| formula | space group | theory | shear modulus (Hill average) [GPa] | Young's modulus (Hill average) [GPa] | elastic constant C11 [GPa] | elastic constant C12 [GPa] | elastic constant C13 [GPa] | elastic constant C33 [GPa] |
|---|---|---|---|---|---|---|---|---|
| Ga2Sc3Y3N8 | R3m | PET-OMat-S (machine-learned potential) | 73.76 | 194.0 | 319.2 | 127.2 | 82.92 | 349.0 |